Calculated properties

crystal; symmetry; system; functional; remark; highest Γ-point phonon frequency [1/cm]
tetragonal EuCo2P2; I4/mmm, #139; -; PBEsol; without LO-TO splitting; 375
cubic TiNbMoCu; F-43m, #216; +1% biaxial strain in the (001) plane; HSE06; without LO-TO splitting; 240